## Ba2P [R-3m]
r2SCAN results
volume per atom: 49.6 Å3/atom

## triclinic Tl3BiO3 [P-1]
r2SCAN+rVV10 results
ΔHf: -0.86 eV atom⁻¹

## tetragonal Ta9S5 [P4/nmm]
r2SCAN results
bulk modulus B: 72 GPa

## cubic K3Sr5Ge4Ta4O24 [P-43m]
r2SCAN results
crystallographic density Dx: 6.85 g/cm³
E_hull (compound itself excluded from the hull): 82 meV/atom
E_coh per atom: 5.87 eV atom⁻¹
D(EF): 0.22 per eV per atom

## orthorhombic Zr3Ta2Ga3C [Cmcm], (111) face
r2SCAN results
work function: 3.47 eV

## rhombohedral Ti2TaAu2C2 [R-3m]
r2SCAN results
bulk modulus B: 188 GPa

## tetragonal Ba2ZnN2 [I4/mmm]
HSE06 results
calculated direct gap Eg^dir: 1.34 eV

## orthorhombic Zn2As2O7 [Fdd2]
G0W0 with spin-orbit coupling results
calculated band gap: 5.28 eV

## orthorhombic Ca2ZrO4 [Pbam], V_O
the study of a defect (r2SCAN, against HSE06's band edges) results
E_f(V_O) at EF = E_VBM + Eg/2 in the O-poor limit: -0.64 eV

## Mn9Ag2Al5 [P4/mmm]
r2SCAN results
crystallographic density Dx: 5.98 g/cm³
E_hull (compound itself excluded from the hull): 61 meV/atom
E_coh per atom: 3.45 eV atom⁻¹
D(EF): 0.66 per eV per atom

## rhombohedral K2LaSb4O12Cl [R-3]
HSE06 results
calculated direct gap Eg^dir: 3.77 eV

## triclinic MgZnGa2Al2Te2Se6 [P1]
HSE06 results
calculated direct gap Eg^dir: 2.68 eV
calculated energy gap including spin-orbit interaction: 2.56 eV